Calculated properties

Compound; Space group; Case; Method; Intraband plasma frequency [eV]
palladium arsenide (PdAs); Fm-3m; wavelength: 532, thickness: 10; PBEsol, from the optical spectrum; 8.92
lithium copper antimonide (LiCuSb); R-3m; -; r²SCAN, from the optical spectrum; 5.26
scandium nickel silicide (ScNi2Si2); I4/mmm; -; r²SCAN, from the optical spectrum; 5.09
LiTi2TaS6; P-3m1; -; r²SCAN+rVV10, from the optical spectrum; 3.52